Simulation summary

## wurtzite GaN with 4.17% Ca and 4.17% Si on the cation sublattice, σ = 0, single SQS configuration, Ga44Ca2Si2N48
r2SCAN+rVV10 results
remark: not checked against measurements
unit-cell dimension a: 3.189 Å
lattice parameter c: 5.188 Å